Rh2WMg [No. 123], (100) in-plane biaxial strain of +4.5% by r2SCAN (remark: doubtful) => average v_F 4.842 10⁵ m/s, ΔE vs. the undeformed cell 54.27 meV atom⁻¹
CoGe2 [No. 225] by PBEsol => D(E) averaged from about 0.2 eV below to about 0.2 eV above E_F 0.453 states/eV per atom, average v_F 6.008 10⁵ m/s, free-carrier plasma energy averaged over all directions 5.717 eV, (ρλ)_avg over directions 9.927 10⁻¹⁶ Ω m², energy difference ΔE with respect to the I4/mcm phase 6.33 meV atom⁻¹